DFT results

When HfMnCoPt [Pmmm] is calculated with GGA-PBEsol, the magnetic moment is 0.94 μB per atom.
We ran GGA-PBEsol on Rh2FeGe [Fm-3m, no. 225] and found that its magnetic moment is 0.88 μB per atom. Measurements on Rh2FeGe (L21 type, tetragonally distorted, I4/mmm) find a saturation moment per atom of 0.547 μB (77 K, in 3 kOe field, may be unsaturated).
When Ni3Pd3Fe2 [Pmmm, no. 47] (-3% equibiaxial strain in (001), other strain components zero) is calculated with mBEEF, the magnetic moment is 1.23 μB per atom.
When UFe6Ge6 [P6/mmm] is calculated with GGA-PBEsol, the magnetic moment is 0.71 μB per atom.
We ran HSE on Cr2TiS6 [C2/m, no. 12] (uniaxially strained by -0.75% along [010]) and found that its magnetic moment is 0.50 μB per atom.
When PdFeAs [P4/nmm, no. 129] is calculated with HSE12s, the magnetic moment is 1.10 μB per atom.
We ran WC on TlTbS2 [R-3m, no. 166] and found that its magnetic moment is 1.50 μB per atom.
We ran HSE on Zn3Ni7 [C2/m, no. 12] ((010)-layered antiferromagnetic order) and found that its magnetic moment is 0.00 μB per atom.
We ran PBEsol+SOC on Co2CrTe4 [C2/m, no. 12] and found that its magnetic moment is 0.48 μB per atom.
We ran TASK on Al2CoRu2 [I4/mmm, no. 139] and found that its magnetic moment is 0.69 μB per atom.
We ran HSE on CrMgF6 [R-3, no. 148] and found that its magnetic moment is 0.25 μB per atom.
When VMg2O3 [Immm, no. 71] (+2% strain along [010], no Poisson relaxation) is calculated with GGA-PBEsol, the magnetic moment is 0.00 μB per atom.